First-principles data

RhCr in P4/mmm, (110) surface, 9.2 Å film; r2SCAN (remark: doubtful: the reference from which the result counts may be unsound); surface energy 1.60 J/m^2
LaYBC2 in I4mm, (100) surface, 7.5 Å film; PET-OMat-S (machine-learned potential) (remark: doubtful: the cells may differ in a second way, such as a distortion that only some of them made, so their differences needn't come from the stated change); surface energy 1.04 J/m^2
MnPdS2 in R-3m, (10-10) surface, 5.4 Å film; HSE06 (remark: doubtful: it includes the strain energy of another functional's geometry); surface energy 0.34 J/m^2
AlBN2 in Pc, (010) surface, 5.6 Å film; HISS (remark: doubtful: it includes the strain energy of another functional's geometry); surface energy 2.47 J/m^2
AuY in Cmcm, (100) surface, 5.5 Å film; HSE06 (remark: doubtful: it includes the strain energy of another functional's geometry); surface energy 1.12 J/m^2
Zn3ScMg in Cmcm, (001) surface, 6.5 Å film; MACE-MPA-0 (machine-learned potential); surface energy 1.12 J/m^2
marcasite-type nickel diselenide, (001) surface, 9.1 Å film; HSE06 (remark: doubtful: it includes the strain energy of another functional's geometry); surface energy 0.36 J/m^2
Mg3Ca in P63/mmc, (10-11) surface, 3.9 Å film; MS-PBEl (remark: doubtful: it includes the strain energy of another functional's geometry); surface energy 0.64 J/m^2
hafnium digermanide in Cmcm, (100) surface, 9.5 Å film; r2SCAN (remark: doubtful: the cell's symmetry or starting geometry may have kept it from a lower structure); surface energy 1.71 J/m^2
Pt3Ba in R-3m, (10-10) surface, 7.9 Å film; vdW-DF3-opt1 (remark: doubtful: it includes the strain energy of another functional's geometry); surface energy 1.60 J/m^2
hcp gold in P63/mmc, (11-20) surface, 4.3 Å film; r2SCAN (remark: doubtful); surface energy 1.10 J/m^2; vs experiment: Au (Fm-3m): mean surface energy 1.35 J/m² (solid-vapor interface)
XA-type CoFe2Si, (110) surface, 7.8 Å film; r2SCAN; surface energy 2.29 J/m^2
ScMg5Ca4 in P4/mmm, (110) surface, 10.7 Å film; mBEEF (remark: doubtful: it includes the strain energy of another functional's geometry); surface energy 0.65 J/m^2
ZrLaAs in P4/nmm, (001) surface, 8.2 Å film; LDA (VWN) (remark: doubtful: it includes the strain energy of another functional's geometry); surface energy 0.79 J/m^2
Ta4CS5 in C2/m, (100) surface, 7.3 Å film; r2SCAN; surface energy 0.28 J/m^2
molybdenum digermanide in P6222, (0001) surface, 9.0 Å film; TM (remark: doubtful: it includes the strain energy of another functional's geometry); surface energy 1.88 J/m^2
InScYN3 in P4/nmm, (100) surface, 6.6 Å film; PET-OMAD-S+D3(BJ) (machine-learned potential); surface energy 2.53 J/m^2
Fe7Mn in I4/mmm, (100) surface, 9.9 Å film; vdW-DF2 (remark: doubtful: it includes the strain energy of another functional's geometry); surface energy 2.18 J/m^2
Pd4RhCa5 in P4/mmm, (110) surface, 9.9 Å film; r2SCAN; surface energy 0.88 J/m^2
ZnFe in P4/mmm, (110) surface, 5.4 Å film; PBEsol; surface energy 1.95 J/m^2
Sn3In8 in C2/m, (100) surface, 15.3 Å film; vdW-DF (remark: doubtful: it includes the strain energy of another functional's geometry); surface energy 0.28 J/m^2
K2MnHgCl6 in P-1, (110) surface, 10.8 Å film; r2SCAN+rVV10 (remark: not the ground state; doubtful: it includes the strain energy of another functional's geometry); surface energy 0.24 J/m^2
RhAsP in P21/c, (001) surface, 11.0 Å film; optB86b-vdW (remark: doubtful: it includes the strain energy of another functional's geometry); surface energy 1.46 J/m^2
InBaP in Pnma, (100) surface, 15.2 Å film; SG4 (remark: doubtful: it includes the strain energy of another functional's geometry); surface energy 0.80 J/m^2
CoMnBaP2 in I-4m2, (100) surface, 3.8 Å film; PBEsol; surface energy 1.44 J/m^2
Ti4Al3 in P63/m, (0001) surface, 4.5 Å film; PET-MAD-S 1.6 (machine-learned potential); surface energy 1.80 J/m^2
AgPtY in Cmcm, (010) surface, 9.5 Å film; HSE06 (remark: doubtful: it includes the strain energy of another functional's geometry); surface energy 1.53 J/m^2
GaAuZr in P63mc, (11-20) surface, 6.5 Å film; r2SCAN+SOC (remark: doubtful: it includes the strain energy of another functional's geometry); surface energy 1.87 J/m^2
NiAuSb in F-43m, (110) surface, 8.5 Å film; MS-B86bl (remark: doubtful: it includes the strain energy of another functional's geometry); surface energy 0.91 J/m^2
Ba3Al2Ge2 in Immm, (100) surface, 4.3 Å film; SevenNet-0 (machine-learned potential); surface energy 0.48 J/m^2
Al3NiY3Ge2 in P-62m, (10-10) surface, 11.9 Å film; r2SCAN+rVV10; surface energy 1.32 J/m^2
NiRh in I41/amd, (100) surface, 5.4 Å film; PET-OMat-S (machine-learned potential); surface energy 2.33 J/m^2